Simulation summary

[r2SCAN] α-aluminum(III) oxide in R-3c, carbon dopant on an oxygen site, charge -1, C2 symmetry, atom: the defect's C, with 4 Al as neighbours: largest principal self-force constant with all other atoms frozen = 35.7 eV/Å², self-force constant along the middle principal axis with the rest of the lattice frozen = 27.4 eV/Å², smallest eigenvalue of the on-site force-constant matrix with all other atoms held fixed = 13.9 eV/Å²
[r2SCAN] monoclinic HfO2 in P21/c, interstitial H next to interstitial O, charge -1, C1 symmetry, atom: the defect's O, with 1 H, 3 Hf and 6 O as neighbours: largest principal self-force constant with all other atoms frozen = 55.7 eV/Å², self-force constant along the middle principal axis with the rest of the lattice frozen = 20.6 eV/Å², smallest eigenvalue of the on-site force-constant matrix with all other atoms held fixed = 11.4 eV/Å²
[r2SCAN] 4H-SiC in P63mc, C on Si's site next to F on C's site, 4H polytype, charge -1, Cs symmetry, atom: the defect's C, with 3 C as neighbours: largest principal self-force constant with all other atoms frozen = 24.8 eV/Å², self-force constant along the middle principal axis with the rest of the lattice frozen = 23.0 eV/Å², smallest eigenvalue of the on-site force-constant matrix with all other atoms held fixed = 10.6 eV/Å²
[r2SCAN] beta-Si3N4 in P63/m, Si on N's site, charge -1, C1 but nearly Cs symmetry, atom: the defect's Si, with 3 Si as neighbours: largest principal self-force constant with all other atoms frozen = 31.2 eV/Å², self-force constant along the middle principal axis with the rest of the lattice frozen = 19.4 eV/Å², smallest eigenvalue of the on-site force-constant matrix with all other atoms held fixed = 12.5 eV/Å²
[r2SCAN] diamond cubic elemental silicon in Fd-3m, tin on a lattice site paired with the nitrogen interstitial, charge +1, Cs symmetry, atom: the defect's N, with 3 Si as neighbours (remark: the structure may be metastable in r2SCAN): largest principal self-force constant with all other atoms frozen = 36.6 eV/Å², self-force constant along the middle principal axis with the rest of the lattice frozen = 24.6 eV/Å², smallest eigenvalue of the on-site force-constant matrix with all other atoms held fixed = 3.58 eV/Å²
[r2SCAN] wurtzite gallium mononitride in P63mc, aluminum dopant on a gallium site paired with interstitial nitrogen, charge -1, C1 symmetry, atom: the defect's Al, with 5 N as neighbours: largest principal self-force constant with all other atoms frozen = 26.9 eV/Å², self-force constant along the middle principal axis with the rest of the lattice frozen = 19.9 eV/Å², smallest eigenvalue of the on-site force-constant matrix with all other atoms held fixed = 17.8 eV/Å²
[r2SCAN] monoclinic gallium sesquioxide, interstitial oxygen paired with interstitial oxygen, charge +2, at a 3-fold site of O, C1 symmetry, atom: the other of the defect's two O, with 2 O as neighbours: largest principal self-force constant with all other atoms frozen = 32.7 eV/Å², self-force constant along the middle principal axis with the rest of the lattice frozen = 18.7 eV/Å², smallest eigenvalue of the on-site force-constant matrix with all other atoms held fixed = 7.65 eV/Å²
[r2SCAN] bixbyite In2O3 in Ia-3, N on O's site next to a vacancy of In, charge +4, C1 symmetry, atom: the defect's N, with 3 O as neighbours (remark: further local modes may be missing): largest principal self-force constant with all other atoms frozen = 83.5 eV/Å², self-force constant along the middle principal axis with the rest of the lattice frozen = 63.1 eV/Å², smallest eigenvalue of the on-site force-constant matrix with all other atoms held fixed = 23.3 eV/Å²
[r2SCAN] low quartz (silicon(IV) oxide), hafnium dopant on a silicon site paired with interstitial oxygen, charge 0, C1 symmetry, atom: the defect's O, with 1 O and 1 Hf as neighbours: largest principal self-force constant with all other atoms frozen = 24.9 eV/Å², self-force constant along the middle principal axis with the rest of the lattice frozen = 16.8 eV/Å², smallest eigenvalue of the on-site force-constant matrix with all other atoms held fixed = 1.50 eV/Å²
[r2SCAN] zinc-blende SiGe in F-43m, boron dopant on a germanium site paired with the hydrogen interstitial, an ordered alloy, charge 0, C3v symmetry, atom: the defect's H, with 1 B and 1 Si as neighbours: largest principal self-force constant with all other atoms frozen = 12.8 eV/Å², self-force constant along the middle principal axis with the rest of the lattice frozen = 0.72 eV/Å², smallest eigenvalue of the on-site force-constant matrix with all other atoms held fixed = 0.72 eV/Å², harmonic ZPE(H) − ZPE(D) = 49 meV
[r2SCAN] hafnon (hafnium(IV) silicate), boron dopant on a silicon site paired with the hydrogen interstitial, charge 0, C1 symmetry, atom: the defect's H, with 1 O and 1 Hf as neighbours: largest principal self-force constant with all other atoms frozen = 46.5 eV/Å², self-force constant along the middle principal axis with the rest of the lattice frozen = 3.52 eV/Å², smallest eigenvalue of the on-site force-constant matrix with all other atoms held fixed = 1.28 eV/Å², harmonic ZPE(H) − ZPE(D) = 90 meV
[r2SCAN] Si2N2O in Cmc21, vacancy of O next to interstitial H, charge -1, C1 symmetry, atom: the defect's H, with 1 Si as neighbours: largest principal self-force constant with all other atoms frozen = 12.5 eV/Å², self-force constant along the middle principal axis with the rest of the lattice frozen = 4.14 eV/Å², smallest eigenvalue of the on-site force-constant matrix with all other atoms held fixed = 3.04 eV/Å², harmonic ZPE(H) − ZPE(D) = 68 meV
[r2SCAN] hafnium zirconate in Pc, silicon dopant on a hafnium site paired with the hydrogen interstitial, polar orthorhombic phase, Hf and Zr in alternate (001) planes, charge -1, C1 symmetry, atom: the defect's Si, with 1 H and 3 O as neighbours: largest principal self-force constant with all other atoms frozen = 47.4 eV/Å², self-force constant along the middle principal axis with the rest of the lattice frozen = 39.2 eV/Å², smallest eigenvalue of the on-site force-constant matrix with all other atoms held fixed = 34.2 eV/Å²
[r2SCAN] monoclinic ZrO2 in P21/c, La on Zr's site next to interstitial H, charge 0, C1 symmetry, atom: the defect's H, with 1 O and 2 Zr as neighbours (remark: the structure may be metastable in r2SCAN): largest principal self-force constant with all other atoms frozen = 40.2 eV/Å², self-force constant along the middle principal axis with the rest of the lattice frozen = 4.33 eV/Å², smallest eigenvalue of the on-site force-constant matrix with all other atoms held fixed = 1.27 eV/Å², harmonic ZPE(H) − ZPE(D) = 88 meV